DFT results

Q: What does PET-OMat-S (machine-learned potential) give for CoWN2 (P6_3mc) (remark: not the ground state)?
A: The stiffness matrix element C44 is 56.49 GPa, the Poisson's ratio (Voigt–Reuss–Hill average) is 0.311, the longitudinal wave velocity of the polycrystalline aggregate is 6.059 km s⁻¹, the aggregate shear-wave velocity V_S is 3.170 km s⁻¹ and the Debye temperature derived from elastic moduli is 483.2 K.

Q: What does SevenNet-l3i5 (machine-learned potential) give for Be5Ti (P6/mmm)?
A: The stiffness matrix element C44 is 101.2 GPa, the Poisson's ratio (Voigt–Reuss–Hill average) is 0.204, the longitudinal wave velocity of the polycrystalline aggregate is 8.743 km s⁻¹, the aggregate shear-wave velocity V_S is 5.333 km s⁻¹ and the Debye temperature derived from elastic moduli is 834.7 K.

Task: estimate the MACE-MPA-0 (machine-learned potential) result for NbAuIn2 (P4/mmm).
Answer: stiffness matrix element C44 65.77 GPa, Poisson's ratio (Voigt–Reuss–Hill average) 0.336, longitudinal wave velocity of the polycrystalline aggregate 3.909 km s⁻¹, aggregate shear-wave velocity V_S 1.942 km s⁻¹ and Debye temperature derived from elastic moduli 240.6 K

Q: What does PET-OMat-S (machine-learned potential) give for SrBe2P2 (I4/mmm)?
A: The stiffness matrix element C44 is 20.75 GPa, the Poisson's ratio (Voigt–Reuss–Hill average) is 0.281, the longitudinal wave velocity of the polycrystalline aggregate is 5.762 km s⁻¹, the aggregate shear-wave velocity V_S is 3.183 km s⁻¹ and the Debye temperature derived from elastic moduli is 411.9 K.